Calculated properties

[HSE06+BSE] BeZnTe2 in P-4m2, +1.5% uniaxial strain along [001], other dimensions held: n at 589 nm including e–h interaction = 3.174
[HSE] Cd4Hg2Se2TeS3 in C2, pressure: 2 GPa (remark: without LO-TO splitting): highest Γ-point phonon frequency = 284 cm^-1